First-principles data

According to transition-state theory on r²SCAN+rVV10, tetrakis(dimethylamido)hafnium adsorbed on a full inhibitor layer of (dimethylamino)trimethylsilane (bound by SiMe3(NMe2) → SiC3H9* + C2H6N*; 1.1 per nm²), less one molecule per cell, on (2×1)-O/Mo(110) with 1/2 ML of O at 3-fold sites (slab cell with a surface area of 1.82 nm²) (remark: not checked against measurements; with estimated vibrations) has a Arrhenius activation energy of molecular desorption (250 °C) of 3.12 eV, a log10 of the prefactor of molecular desorption in s⁻¹ (250 °C) of 24.4, a log10 of the rate constant of molecular desorption in s⁻¹ (150 °C) of -12.8, a log10 of the rate constant of molecular desorption in s⁻¹ (250 °C) of -5.7 and a log10 of the rate constant of molecular desorption in s⁻¹ (350 °C) of -0.9.